Simulation summary

Formula & Theory & Result \\
\hline
tetragonal Cs$_{2}$HgO$_{2}$(001)/rhombohedral AgInO$_{2}$(01-12) & r2SCAN+rVV10 with HSE06 band edges & valence band lineup (Cs$_{2}$HgO$_{2}$ measured from AgInO$_{2}$) 0.989 eV; conduction band lineup (Cs$_{2}$HgO$_{2}$ measured from AgInO$_{2}$) 2.78 eV \\
P42/mnm TiO2(100) on P-4m2 Si3Ge(210) [diamond structure (310)] & r2SCAN+rVV10 & W$_{sep}$ 1.32 J/m^2; shortest interatomic distance across the interface 1.68 Å; dipole potential step across the interface 0.502 eV \\